DFT results

According to PBEsol, SrZnOTe [Cmcm] has an orientationally averaged effective hole mass (harmonic average) of 0.321 m₀.
At the PW91 level, ordered LaCl1.5Br1.5 [Pm, monoclinic] (under +5.4% shear between [010] and [001]) shows an orientationally averaged effective hole mass (harmonic average) of 0.852 m₀.